Computed values

monoclinic HfSi2O6 (space group C2, #5) / PBE / conduction-band effective mass: 0.56 m_0
monoclinic silver copper iodide AgCu5I6 (space group Pm, #6), +0.75% uniaxial strain along [010] / PBE / conduction-band effective mass: 0.15 m_0
Sc2AlN3 (space group Immm), +0.5% biaxial strain in the (001) plane / PBE (remark: doubtful) / conduction-band effective mass: 0.31 m_0
tetragonal ordered Ba0.5Sr0.5HfO3 (space group P4/mmm, #123), +1.6% biaxial strain in the (110) plane, other dimensions held / PBEsol / conduction-band effective mass: 0.46 m_0
PbSnO3 (space group R32) / PBE / conduction-band effective mass: 0.59 m_0
hexagonal ordered W0.5Mo0.5SSe (space group P-6m2, #187) / optB88-vdW / conduction-band effective mass: 0.65 m_0
Mg2GeSiO6 (space group R3) / PBEsol / conduction-band effective mass: 0.40 m_0
rhombohedral yttrium aluminum sulfide YAlS3 (space group R32, #155) / PBEsol / conduction-band effective mass: 0.67 m_0
Cs2Pb2Cl3Br3 (space group Cm), +1.6% biaxial strain in the (100) plane / LDA / conduction-band effective mass: 0.27 m_0
Cd5S3Se2 (space group R3m), at 8 GPa / mBJ / conduction-band effective mass: 0.22 m_0
rhombohedral lithium bismuthate (space group R-3, #148), on the lattice of LiNbO3 / revPBE / conduction-band effective mass: 0.35 m_0
monoclinic ordered Mg0.5Cd0.25Zn0.25Te (space group Pm, #6) / LDA / conduction-band effective mass: 0.10 m_0
rhombohedral indium gallium oxide InGaO3 (space group R32, #155), -0.5% biaxial strain in the (0001) plane / PBEsol / conduction-band effective mass: 0.18 m_0
14H-SiC (space group P3m1), -3.6% biaxial strain in the (0001) plane / GLLB-SC / conduction-band effective mass: 0.58 m_0 [lab value: unstrained SiC (phase not stated): electron mass = 0.6 m_e]
tetragonal ordered BeS0.8Se0.2 (space group I-4m2, #119) / PBEsol (remark: doubtful) / conduction-band effective mass: 0.37 m_0
rorisite (CaFCl) (space group P4/nmm, #129) / revPBE / conduction-band effective mass: 0.72 m_0
CaSrHf2O6 (space group P4/mmm) / r²SCAN / conduction-band effective mass: 0.50 m_0
trigonal indium gallium aluminum nitride InGaAlN3 (space group P3m1, #156) / PBE / conduction-band effective mass: 0.12 m_0
tetragonal lead calcium hafnium oxide PbCaHf2O6 (space group P4/mmm, #123), at 3 GPa / PBEsol / conduction-band effective mass: 0.62 m_0
orthorhombic ordered Ba0.5Sr0.5Hf0.5Ti0.5O3 (space group Pmmm, #47), +1.5% uniaxial strain along [001], other dimensions held / PBEsol (remark: doubtful: the result may have an error that comes from the set-up or the analysis) / conduction-band effective mass: 0.66 m_0
monoclinic ordered Ga0.5Al0.5P (space group Cm, #8), +2.4% uniaxial strain along [010] / PBEsol / conduction-band effective mass: 0.33 m_0
tetragonal SnHfO2S (space group P4/mmm, #123) / PBEsol / conduction-band effective mass: 0.12 m_0
tetragonal ordered In0.5Ga0.25Al0.25P (space group P-4m2, #115), on the lattice of In2GaAlAs4 / PBE / conduction-band effective mass: 0.04 m_0
Pb2HfTiO6 (space group Pmm2) / PBE+U / conduction-band effective mass: 0.33 m_0
monoclinic silver diphosphide (space group P2_1/c, #14), +2% biaxial strain in the (001) plane, other dimensions held / PBEsol+D3 (remark: doubtful) / conduction-band effective mass: 0.36 m_0
trigonal scandium copper indium oxide ScCu2InO4 (space group P-3m1, #164) / r2SCAN+D3(BJ) / conduction-band effective mass: 0.52 m_0
h-boron nitride, -2.25% biaxial strain in the (0001) plane / LDA / conduction-band effective mass: 0.51 m_0
monoclinic silicon dioxide (space group Cc, #9), -3.6% uniaxial strain along [010], other dimensions held / PBEsol / conduction-band effective mass: 0.55 m_0 [lab value: SiO2 (amorphous): electron mass = 0.5 m_e (film, tunnelling effective mass, thermally grown thin oxide, Fowler-Nordheim tunnelling)]
ZrSi7C8 (space group P3m1) / GFN1-xTB (tight binding) / conduction-band effective mass: 4.38 m_0
rhombohedral silver zirconium tungsten oxide Ag2ZrWO6 (space group R-3, #148) / PBEsol / conduction-band effective mass: 0.48 m_0
trigonal ZrSn4S8Se2 (space group P3m1, #156) / LDA / conduction-band effective mass: 0.52 m_0
rhombohedral Hf3Si3N8 (space group R3, #146) / AM05 / conduction-band effective mass: 0.98 m_0